Calculated properties

Formula & Symmetry & Theory & Remark & E_form [eV/atom] \\
\hline
TaNb6N7 & R-3m & vdW-DF-C09 & doubtful: it includes the strain energy of another functional's geometry & -1.44 \\
Sr2SnPbO6 & P4/mmm & MACE-MPA-0 (machine-learned potential) & - & -2.04 \\